Crystal	Space group	Functional	Result
hexagonal Li₂₆AgBi₉	P6₃/mcm	r2SCAN+rVV10	shear modulus G 22.8 GPa; Young's modulus of elasticity 54 GPa
Sc4NbB4O3	P-3m1	DFT-r2SCAN	shear modulus G 163 GPa; Young's modulus of elasticity 388 GPa
orthorhombic GdRuO₄	Pca2₁	DFT-r2SCAN	shear modulus G 71 GPa; Young's modulus of elasticity 187 GPa
trigonal ZrTi₂Fe₂Rh₃Sn₃	P3m1	DFT-r2SCAN	shear modulus G 62 GPa; Young's modulus of elasticity 164 GPa
monoclinic NiRhTe₄	P2₁/c	DFT-r2SCAN	shear modulus G 50 GPa; Young's modulus of elasticity 124 GPa
cubic PbVO₃	Pm-3m	DFT-r2SCAN	shear modulus G 90 GPa; Young's modulus of elasticity 234 GPa
MnNH·NH3	P21/c	r2SCAN+rVV10	shear modulus G 16 GPa; Young's modulus of elasticity 39 GPa
orthorhombic LiCr₂N₃	Imm2	DFT-PBEsol	shear modulus G 54 GPa; Young's modulus of elasticity 142 GPa
tetragonal Ti₄CrAl₃	P4/mmm	DFT-r2SCAN	shear modulus G 51 GPa; Young's modulus of elasticity 133 GPa
Mn3FeNiSi5	P212121	DFT-r2SCAN	shear modulus G 112 GPa; Young's modulus of elasticity 279 GPa
Ni2Cu3	P-3m1	DFT-r2SCAN	shear modulus G 74 GPa; Young's modulus of elasticity 195 GPa
trigonal NaCaYTe₃	P3m1	DFT-r2SCAN	shear modulus G 18 GPa; Young's modulus of elasticity 45 GPa
Zr3Cd2B4	R-3m	DFT-r2SCAN	shear modulus G 86.4 GPa; Young's modulus of elasticity 214 GPa
triclinic Li₅Ca₃GeN₅	P1	DFT-r2SCAN	shear modulus G 36 GPa; Young's modulus of elasticity 93 GPa
monoclinic MnGa₂Cl₈	Pc	r2SCAN+U+rVV10	shear modulus G 9 GPa; Young's modulus of elasticity 22 GPa
monoclinic Cu₅O₄	C2/m	r2SCAN+U	shear modulus G 46 GPa; Young's modulus of elasticity 123 GPa
tetragonal lithium scandate	I4₁/amd	DFT-r2SCAN	shear modulus G 87 GPa; Young's modulus of elasticity 214 GPa
cubic CoNi₂Zn	Fm-3m	DFT-r2SCAN	shear modulus G 49 GPa; Young's modulus of elasticity 136 GPa
rhombohedral Ti₄Fe₂Ru₇Al	R-3m	DFT-r2SCAN	shear modulus G 114 GPa; Young's modulus of elasticity 292 GPa
rhombohedral magnesium hexafluorosilicate	R-3	r2SCAN+rVV10	shear modulus G 48 GPa; Young's modulus of elasticity 102 GPa
tetragonal Ti₄FeCoPd₃Sn₄	P4₂mc	DFT-r2SCAN	shear modulus G 57 GPa; Young's modulus of elasticity 149 GPa
monoclinic Cs₄Cu₅ZnHf₂F₂₄	C2/m	r2SCAN+U	shear modulus G 20 GPa; Young's modulus of elasticity 52 GPa
Tl4SnS3	P21/c	r2SCAN+rVV10	shear modulus G 8.7 GPa; Young's modulus of elasticity 23.1 GPa
orthorhombic LaNi₂Al₅	Immm	DFT-r2SCAN	shear modulus G 67 GPa; Young's modulus of elasticity 164 GPa
monoclinic TlCuFe₂Se₂S₂	P2	DFT-r2SCAN	shear modulus G 12 GPa; Young's modulus of elasticity 30 GPa
rhombohedral NbMn₂C₂	R-3m	DFT-r2SCAN	shear modulus G 123 GPa; Young's modulus of elasticity 306 GPa
tetragonal Li₃CaCuTe₃	I-4m2	r2SCAN+rVV10	shear modulus G 25 GPa; Young's modulus of elasticity 62 GPa
Na7AgPd4Te7Se	Cm	r2SCAN+rVV10	shear modulus G 12 GPa
monoclinic RbNaCrSe₂	P2₁/m	r2SCAN+rVV10	shear modulus G 14 GPa; Young's modulus of elasticity 36 GPa
cubic Ti₇Si	Im-3m	DFT-r2SCAN	shear modulus G 45 GPa; Young's modulus of elasticity 119 GPa
heazlewoodite-type trinickel diselenide	-	DFT-r2SCAN	shear modulus G 54 GPa; Young's modulus of elasticity 140 GPa
trigonal RbKBa₅MgFe₄W₂O₁₉	P3m1	DFT-r2SCAN	shear modulus G 42 GPa; Young's modulus of elasticity 110 GPa